[r²SCANh] Ge7Se6Te in C2/m: calculated band gap E_g = 0.35 eV
[DFT-r2SCAN] LiCoFeO3 in C2 (remark: doubtful: two programs disagree under PBEsol): calculated band gap E_g = 0.51 eV